{"compound": "CdO", "system": "sheet", "method": "HSE06 hybrid DFT", "ionisation energy [eV]": 4.93}
{"compound": "AlBN2", "space_group": "Pmn21, No. 31", "method": "GGA-PBEsol", "static relative permittivity": 9.6}
{"compound": "Cr3Si-type Nb3Al", "system": "neutral V_Al, supercell of 32 atoms", "method": "SCAN", "density of states N(E) averaged over approximately EF ± 0.4 eV [states/eV per atom]": 1.218}
{"compound": "ZrTiGe2Si2", "space_group": "C2, No. 5", "method": "GGA-PBEsol", "density of states N(E) averaged over approximately EF ± 0.2 eV [states/eV per atom]": 0.354}
{"compound": "Si5C", "space_group": "P3m1, No. 156", "method": "PET-OMAD-S (machine-learned potential)", "V/N [Å3/atom]": 16.5}
{"compound": "InGaSSe", "space_group": "P3m1, No. 156", "system": "isolated sheet, 4-layer", "method": "HSE06@PBE", "remark": "doubtful", "ionisation energy [eV]": 6.47}
{"compound": "TiSiC2", "space_group": "P63mc, No. 186", "method": "GGA-PBE", "frequency of the lowest Γ-point optical mode (negative values denote imaginary frequencies) [cm⁻¹]": 81.30}
{"compound": "TaTiSi2(100) slab", "space_group": "Cmmm, No. 65", "system": "film 5.4 angstroms in thickness", "method": "PW91", "work function φ [eV]": 4.17}
{"compound": "Mo4S4Se3Te", "space_group": "P3m1, No. 156", "system": "neutral V_Se (site 1 of 3), supercell of 36 atoms", "method": "PBE+D3(BJ)", "calculated largest energy gap near the Fermi level [eV]": 0.398, "calculated energy gap between occupied and unoccupied states [eV]": 0.000}
{"compound": "PdNi3(110) slab", "space_group": "Pmmm, No. 47", "system": "film 4.1 angstroms in thickness", "method": "WC", "density of states N(E) averaged over approximately EF ± 0.2 eV [states/eV per atom]": 1.919, "spin polarisation of the electronic states near the Fermi level [%]": -79.07, "highest spin moment of any atom [μ_B]": 0.779}
{"compound": "GaAlNAs(11-20) slab", "space_group": "P3m1, No. 156", "system": "film 7.0 angstroms in thickness", "method": "r2SCAN meta-GGA", "ionisation energy [eV]": 5.09}
{"compound": "InGaNAs(11-20) slab", "space_group": "P3m1, No. 156", "system": "film 3.8 angstroms in thickness", "method": "PBE+D3(BJ)", "E_vac − E_CBM [eV]": 3.63}
{"compound": "SnZnSi2O6(001) slab", "space_group": "C2/c, No. 15", "system": "film 10.2 angstroms in thickness", "method": "r2SCAN meta-GGA", "average nearest-neighbor distance [Å]": 1.687, "film thickness (nucleus to nucleus) [Å]": 9.777, "smallest interatomic separation [Å]": 1.589}
{"compound": "Ga2AlAs3(11-20) slab", "space_group": "P3m1, No. 156", "system": "film 10.2 angstroms in thickness", "method": "HSE06@PBE", "calculated VBM–CBM gap [eV]": 1.43}
{"compound": "Ba3Sr3P4O16", "space_group": "C2/m, No. 12", "system": "Cl_O (site 1 of 6), 1 out of 16", "method": "DFT-LDA", "remark": "doubtful: it includes the strain energy of another functional's geometry", "substitution energy E_sub [eV]": 5.40}
{"compound": "NaLi2Ga3S3Se3", "space_group": "P31m, No. 157", "method": "MACE-MPA-0 (machine-learned potential)", "heat of formation [eV per atom]": -0.78}
{"compound": "2H-WSSe", "system": "isolated sheet, 2-layer", "method": "PBE+D3(BJ)", "energy of cleavage [J/m2]": 0.64}
{"compound": "NaLiTiCoO4", "space_group": "Cm, No. 8", "method": "GGA-PBE", "magnetic moment [Bohr magnetons per atom]": 0.38}
{"compound": "stannite Cu2CdSnS4", "method": "GGA-PBE", "crystal density [g/cc]": 4.628, "average nearest-neighbor distance [Å]": 2.377, "mean bond length at the Cd site for 4-fold coordination [Å]": 2.567, "experimental value": "density 4.75 g/cm³ (tetragonal)"}
{"compound": "NbPS", "space_group": "Immm", "system": "(001) surface, 11.9 Å film", "method": "DFT-LDA", "remark": "doubtful: it includes the strain energy of another functional's geometry", "γ_surf [J/m2]": 1.51}
{"compound": "Hf2V2CN3(010) slab", "space_group": "C2/m, No. 12", "system": "film 4.6 angstroms in thickness", "method": "DFT-LDA", "density of states N(E) averaged over approximately EF ± 0.2 eV [states/eV per atom]": 0.672}
{"compound": "TaB", "space_group": "Fm-3m, No. 225", "method": "GGA-PBEsol", "lattice constant a [Å]": 4.561}
{"compound": "2H-SiC", "space_group": "P63mc", "system": "(11-20) surface, 9.2 Å film, hydrogen-capped", "method": "HSE06@PBE", "calculated smallest direct gap [eV]": 3.815, "experimental value": "bulk SiC (cubic, F-43m): smallest direct gap 6.0 eV (300 K)"}
{"compound": "HfZrVTe6", "space_group": "Cm, No. 8", "method": "r2SCAN meta-GGA", "density of states N(E) averaged over approximately EF ± 0.2 eV [states/eV per atom]": 0.364, "spin polarisation of the electronic states near the Fermi level [%]": 47.56, "highest spin moment of any atom [μ_B]": 1.822}